Computed values

[GGA-PBEsol] tetragonal Hf0.5Zr0.5O2 (P42/nmc) whose cation sites are 6.25% Y and 3.12% Ce and whose O sites are 1.56% vacant for charge compensation, stress-free, one quasi-random Zr15Hf14Y2CeO63 cell (remark: the same calculation in r2SCAN+rVV10 missed its lab check): ΔE vs. Pca2_1 = 11.5 meV per formula unit
[r²SCAN] In-Ga-Zn oxide (amorphous, 4:1:1 metal atomic ratio), O atom (bonded to 2 In and 2 Zn; 2.26 Å from the defect) at interstitial H (charge -1; as a hydroxyl; nearest metals Ga at 2.5 Å, Zn at 2.7 Å, In at 2.7 Å, Zn at 3.1 Å and In at 3.2 Å) (remark: not checked against measurements; a learned potential made the glass; it may ionize in a larger cell; metals trap two of the electrons, and in HSE06 such forms are almost never as stable as charge +1; without the cell's charged background, about 0.2 eV higher per unit of positive charge; with the core hole its sign may differ): initial-state ΔBE(O 1s) vs. the O mean in the defect-free film = 0.23 eV, O 1s binding energy shift in the initial-state approximation, relative to the same atom without the defect = -0.10 eV